DFT results

crystal  case  functional  result
CH₃NHCHCH₂ adsorbed on the Ni (111) facet  -  rev-vdW-DF2  nearest surface Ni distance from adsorbate C 2.02 Å; nearest surface Ni distance from adsorbate N 2.01 Å; C-C bond length of the adsorbed species 1.42 Å; maximum C-N bond length within the adsorbate 1.48 Å
CoCp(CO)2 adsorbed on bare NiAl(110)  molecular adsorbate, areal density 1.08 nm⁻²  rev-vdW-DF2  minimum C-Ni distance between adsorbate C and surface Ni 1.89 Å